Simulation summary

Sn2V6YGe4 (P6/mmm, No. 191) / r2SCAN / R(450 nm) 43 % / R(550 nm) 49 % / R(633 nm) 53 % / R(650 nm) 54 %
Y3RuCu (Pmmn) / r2SCAN / R(450 nm) 56 % / R(550 nm) 55 % / R(633 nm) 54 % / R(650 nm) 54 %
Al2GaZn5 (Pbam, No. 55) / r2SCAN / R(450 nm) 85 % / R(550 nm) 78 % / R(633 nm) 78 % / R(650 nm) 80 %
Rh4Zr3Y (R-3m, No. 166) / r2SCAN / R(450 nm) 43 % / R(550 nm) 52 % / R(633 nm) 52 % / R(650 nm) 53 %